{"formula": "zinc blende AlP", "sg": "F-43m", "case": "Zn-on-Al substitution, charge -1", "xc": "PBEsol", "shortest Zn–P distance around Zn (×4) [Å]": 2.36, "Zn–P stretching force constant for the 4 nearest P neighbors [eV/Å²]": 4.6}